First-principles data

Compound & Symmetry & System & Method & Remark & Result \\
\hline
LiBaAs (lithium barium arsenide) & #187 & Y_Ba defect, 1/8 substitution & r²SCAN+D3(BJ) & - & total magnetic moment per cell 1 Bohr magnetons; maximum spin magnetic moment on a single atom 0.082 Bohr magnetons \\
Al5As6Ga2P & #8 & neutral v_Al defect (site 4 of 5), 28-atom simulation cell & HSE & doubtful & total magnetic moment per cell 0.500 Bohr magnetons; maximum spin magnetic moment on a single atom 0.101 Bohr magnetons \\
RaMn2O3 (radium manganese oxide) & #12 & neutral O_i defect, 36-atom simulation cell & r²SCAN+rVV10 & - & total magnetic moment per cell 0.000 Bohr magnetons; maximum spin magnetic moment on a single atom 4.194 Bohr magnetons \\
Rb2LiVO4 (rubidium lithium vanadium oxide) & #36 & neutral Rb_i defect, 32-atom simulation cell & PBEsol+SOC & - & total magnetic moment per cell 1 Bohr magnetons; maximum spin magnetic moment on a single atom 0.636 Bohr magnetons; magnitude of the largest atomic orbital magnetic moment 0.026 Bohr magnetons \\